Simulation summary

When a Cu2LuSi2(103) slab (space group No. 139) is calculated with RPBE, the adsorption energy of H by RPBE is -0.112 eV.
When dinickel germanide (space group No. 194) is calculated with RPBE, the adsorption energy of H by RPBE is -0.09 eV, the adsorption energy of S by RPBE is -1.253 eV and the adsorption energy of H less that of S by RPBE is 1.16 eV.
When SSi3Th4 (space group No. 65) is calculated with RPBE, the adsorption energy of H by RPBE is -0.11 eV, the adsorption energy of O by RPBE is -1.54 eV and the adsorption energy of H less that of O by RPBE is 1.43 eV.
When W2Mo5 (space group R-3m) is calculated with RPBE, the adsorption energy of H by RPBE is -0.64 eV, the adsorption energy of N by RPBE is -1.60 eV and the adsorption energy of H less that of N by RPBE is 0.96 eV.
We ran RPBE on the (01-13) surface of Fe3Co4Ge2 (space group P-3m1) (slab: large) and found that its adsorption energy of H by RPBE is -0.57 eV, its adsorption energy of N by RPBE is -0.57 eV and its adsorption energy of H less that of N by RPBE is 0.00 eV.
We ran RPBE on AuMg3 (space group No. 194) and found that its adsorption energy of H by RPBE is -0.125 eV and its adsorption energy of CO by RPBE is -0.32 eV.